Computed values

amorphous gallium zinc oxide with an atomic Ga:Zn ratio of 1:5, Zn atom (neighbours O at 1.95, 2.00, 2.05 and 2.07 Å; nearest metal Zn at 2.74 Å; 3.98 Å from the defect) at an O vacancy (charge +1; the missing O was bonded to 4 Zn; nearest metals Zn at 1.8 Å, Zn at 2.1 Å, Zn at 2.3 Å, Zn at 2.5 Å and Zn at 3.4 Å) by LAK on r2SCAN geometries (remark: a learned potential made the glass; this form is never the stable one in HSE06) => s-orbital spin population in the atom's PAW sphere 0.003 electrons, p spin population ρp inside the atom's PAW sphere 0.002 electrons, d-orbital spin population in the atom's PAW sphere 0.001 electrons
rutile TiO₂ with 1 Ti replaced by Ga and 1 interstitial hydrogen in a supercell of 16 formula units, lowest-energy configuration in the search, zero-stress geometry, symmetry P1, a ≤ b along the parent rutile axes by r2SCAN+rVV10 (remark: not checked against measurements; the rutile cell can't hold a distortion that may lower it) => a 4.558 Å, cell parameter along the b axis 4.627 Å, c lattice parameter 2.954 Å, cell volume divided by the number of formula units 31.15 Å³, largest absolute difference between a cell angle and 90° 0.4 degrees
initially bare InP(110), after adsorbing 12.2 F per nm², 1.47 nm² cell by r2SCAN+rVV10 (remark: a rebuilt layer, which a real surface needn't reach; from a provisional projection) => bond-averaged F-P ICOHP for added F atoms with P coordination number 1 -9.40 eV, avg. F-P bond order from ICOBI, added F on 1 P 0.64
layered hexagonal (held flat) AlN with Zn on 16.7% of the cation sites and Zr on 16.7% of the cation sites, stress-free, one quasi-random Al32Zn8Zr8N48 cell by HSE06 on r2SCAN+rVV10 geometries (remark: not checked against measurements) => relative energy with respect to the wurtzite phase 162.2 meV per formula unit
formation of [HfF₄(H₂O)₂] from [HfF₃(H₂O)₅]⁺ and F⁻ in aqueous solution with release of 3 H₂O by LC-ωPBE-D3(BJ)/SMD//B3LYP-D4 with no outer waters (remark: the same calculation in ωB97M-V/SMD missed its lab check; the method's mean absolute error on like measurements is 8.8 log units; a structure keeps a stray imaginary mode) => log10 of the association constant at 25 °C 25.9
reduced-density amorphous InGaZnO₄ (ρ = 5.53 g cm⁻³), Ga atom (bonded to 4 O; 2.92 Å from the defect) at an O vacancy (charge 0; the missing O was bonded to 2 In and 1 Ga; nearest metals Ga at 1.8 Å, In at 1.8 Å, In at 2.7 Å, Ga at 2.9 Å and Zn at 3.3 Å) by HSE06 on r2SCAN geometries (remark: such values missed their lab check; a learned potential made the glass) => C_Q(⁷¹Ga) 13.4 MHz
NO adsorbed on Si(100)-(2×1), with one H on each dimer atom, coverage 0.85 per nm², intact by ωB97M-V//r2SCAN+rVV10 (remark: not checked against measurements; at best metastable, as a reacted form is lower in r2SCAN+rVV10) => adsorption energy (negative if bound) -0.15 eV
interstitial O in amorphous Ga-Zn oxide (Ga:Zn = 2:1), at a site where it rests at charge 0 as a peroxide ion, with O bonded to Zn at 1.94 Å, Ga at 2.20 Å, and O bonded to Ga at 1.90 Å, Zn at 2.00 Å, Fermi level at the conduction band minimum, against ½O2 by HISS (remark: a learned potential made the glass; not checked against measurements, and a related check on crystals missed; one site in one model) => formation energy in charge state 0 1.03 eV, formation energy in charge state -2 -2.19 eV
H abstraction from adsorbed cyclo[CH(SiH₃)CHCHCHCH] giving adsorbed cyclo[CH(SiH₂)CHCHCHCH] and adsorbed H on Si-terminated C54-TiSi₂(111) by harmonic transition-state theory on RPBE//rev-vdW-DF2 (remark: the reactant is unbound in this method, so this means little) => log10 k_fwd (s⁻¹) at 200 °C 10.7, log10 k_fwd (s⁻¹) at 300 °C 11.0, log10 k_fwd (s⁻¹) at 400 °C 11.2
the gas-phase ion-pair formation e⁻ + IrCl(PF3)2 → Ir(PF3)2⁺ + Cl⁻ + e⁻ by ωB97M-V//ωB97X-D3(BJ) (remark: not checked against measurements) => thermodynamic threshold energy at 0 K 8.35 eV
amorphous In-Ga-Zn oxide (In:Ga:Zn = 1:3:2), Ga atom (bonded to 4 O; 3.27 Å from the defect) at interstitial H (charge -1; as H on metal; nearest metals Ga at 1.5 Å, Zn at 2.6 Å, Ga at 3.0 Å, Ga at 3.0 Å and Ga at 3.1 Å) by r²SCAN (remark: not checked against measurements; a learned potential made the glass; usually not the lowest form at this charge; without the cell's charged background, about 0.2 eV higher per unit of positive charge; with the core hole its sign may differ) => Ga 1s binding energy shift without final-state effects, relative to the Ga average in the defect-free film -0.30 eV, initial-state Ga 1s core-level shift (CLS) from the same atom's binding energy in the pristine structure -0.23 eV
wurtzite GaN in P63mc, Fe on Ga's site next to interstitial H, charge +1, spin 5/2, about C3v symmetry, nucleus: N with 4 Ga at 2.01 to 2.08 Å and 1 Fe at 2.21 Å, 2.21 Å from the atom with the most spin by HSE => p contribution to the site's PAW-sphere spin magnetisation 0.093 electrons